Calculated properties

V_O–S complex near the a-HfO$_2$/a-InGaZnO$_4$ interface, 5.7 Å into the amorphous HfO2 from interface 1 | HSE06 (remark: one site in one model; shallow levels aren't counted; the passivant doesn't stay bonded at the defect; includes a wider rearrangement of the stack; a more oxidized form may be more stable) | q for E$_{VBM}$ ≤ E$_F$ ≤ E$_{CBM}$ in a-InGaZnO$_4$ 6 e